{"formula": "TlGaSe2", "sg": "I4/mcm", "xc": "PBEsol+D3", "bulk modulus B [GPa]": 38}
{"formula": "L12 Pt3Sn", "sg": "Pm-3m", "case": "Cu substituting for Sn, 1 in 8", "xc": "HSE06", "energy of substitution [eV]": 1.69}
{"formula": "K2PbSeTe", "sg": "P21/m", "xc": "PET-OMAD-S (machine-learned potential)", "Voigt–Reuss–Hill shear modulus [GPa]": 5.54, "polycrystalline Young's modulus (Hill) [GPa]": 14.51, "νH": 0.310, "speed of sound (longitudinal, polycrystalline) [km s⁻¹]": 2.226, "vt (polycrystal) [km s⁻¹]": 1.167, "Debye temperature derived from elastic moduli [K]": 113.5}
{"formula": "SrCa3Zn8", "sg": "P3m1", "case": "neutral zinc vacancy (site 1 of 4), 36 atoms/cell", "xc": "r2SCAN", "mean outward displacement of first-shell atoms from the defect site [Å]": 0.001, "largest atomic shift in the host crystal [Å]": 0.103}
{"formula": "ZrW2O8", "sg": "C2/m", "xc": "GW (G₀W₀@r2SCAN)", "calculated band gap [eV]": 4.84, "measured": "ZrW2O8 (P213): band gap = 4.0 eV (powder)"}
{"formula": "Cd4Hg4S5Te3", "sg": "Pm", "case": "Sb substituting for Te (site 1 of 3), 1 in 6", "xc": "HSE06", "remark": "doubtful", "net spin magnetisation per cell [μB]": 0.500, "highest spin magnetic moment among all atomic sites [μB]": 0.230}
{"formula": "WC-type TaN", "case": "rhodium substitutional on tantalum, site fraction 1/18", "xc": "MACE-MPA-0 (machine-learned potential)", "energy of substitution [eV]": 2.96}
{"formula": "Hf3TiC2N2", "sg": "P4/mmm", "case": "neutral nitrogen on the carbon site (next to 6 Hf), 32 atoms per supercell, pure elements as reference", "xc": "HSE06", "remark": "doubtful: it includes the strain energy of another functional's geometry", "defect formation enthalpy ΔHf [eV]": -1.52}
{"formula": "HgPtCl6", "sg": "C2/m", "case": "sheet, 3 layers", "xc": "LDA", "electron affinity (EA) [eV]": 5.63}
{"formula": "CaNi4O8", "sg": "R-3m", "case": "phosphorus substitutional on oxygen (site 1 of 2), site fraction 1/16", "xc": "HSE06", "calculated maximum bandgap in the neighbourhood of the Fermi energy [eV]": 0.920, "calculated energy separation between the highest filled and lowest empty states [eV]": 0.000, "net spin magnetisation per cell [μB]": 3, "highest spin magnetic moment among all atomic sites [μB]": 1.690}
{"formula": "Pb2SnS3(1 0 0) slab", "sg": "Imm2", "case": "8.3 Å thick film", "xc": "r2SCAN", "valence band maximum below the vacuum level [eV]": 4.69}
{"formula": "HfNbMn2", "sg": "Fm-3m", "xc": "PBEsol", "Debye temperature derived from elastic moduli [K]": 366.2}
{"formula": "Li4UO5", "sg": "I4/m", "xc": "BLYP", "remark": "doubtful", "calculated maximum bandgap in the neighbourhood of the Fermi energy [eV]": 2.096, "calculated energy separation between the highest filled and lowest empty states [eV]": 2.096}
{"formula": "TiTaSn", "sg": "I4/mmm", "xc": "r2SCAN", "heat of formation [eV/atom]": -0.24}
{"formula": "Mo3VS6Se2", "sg": "Pm", "case": "neutral selenium on the sulfur site (site 2 of 6), 24 atoms per supercell, pure elements as reference", "xc": "OFR2", "remark": "doubtful: it includes the strain energy of another functional's geometry", "defect formation enthalpy ΔHf [eV]": 0.46}
{"formula": "Y2LuAu5", "sg": "Amm2", "xc": "PBEsol", "avg. distance from Lu to its 8 NNs [Å]": 2.920}
{"formula": "Hf2VPtSe6Te2", "sg": "Pm", "xc": "rev-vdW-DF2", "volume per atom [Å³ per atom]": 24.3}
{"formula": "Ta5WC6", "sg": "C2/m", "xc": "PBEsol", "Debye temperature derived from elastic moduli [K]": 591.3}
{"formula": "SrCa2Te3(11-20) slab", "sg": "P-3m1", "case": "13.6 Å thick film", "xc": "HSE06", "avg. NN distance rNN [Å]": 3.140, "slab thickness between the outermost nuclei [Å]": 11.70, "shortest nearest-neighbor distance [Å]": 3.043}
{"formula": "Ti3Co2Cu", "sg": "P-3m1", "xc": "BEEF-vdW", "N(E) within ~0.2 eV of EF [states/eV per atom]": 0.992, "spin polarization near the Fermi level [%]": 28.40, "highest spin magnetic moment among all atomic sites [μB]": 0.670}
{"formula": "TiRu3RhAl3", "sg": "P4mm", "case": "manganese substitutional on titanium, site fraction 1/4", "xc": "PBEsol", "N(E) within ~0.4 eV of EF [states/eV per atom]": 0.600, "spin polarization near the Fermi level [%]": 10.74, "net spin magnetisation per cell [μB]": 2.888, "highest spin magnetic moment among all atomic sites [μB]": 2.899}
{"formula": "Zr3SiO", "sg": "Cmcm", "xc": "WC", "remark": "doubtful: it includes the strain energy of another functional's geometry", "heat of formation [eV/atom]": -1.62}
{"formula": "InGa6AlN8", "sg": "F-43m", "case": "neutral Ga vacancy, 32-atom cell", "xc": "LDA", "remark": "doubtful: the moment doesn't fit the electron count, so bands are partly filled on this k-mesh", "calculated maximum bandgap in the neighbourhood of the Fermi energy [eV]": 1.294, "calculated energy separation between the highest filled and lowest empty states [eV]": 0.000}
{"formula": "KFeFCl2", "sg": "P4/mmm", "case": "barium substitutional on potassium, site fraction 1/6", "xc": "r2SCAN", "cell length a [Å]": 5.064, "unit cell dimension c [Å]": 3.970, "avg. dopant–NN distance (22 neighbors) [Å]": 3.669, "ΔV_atom/V_atom [%]": 1.396}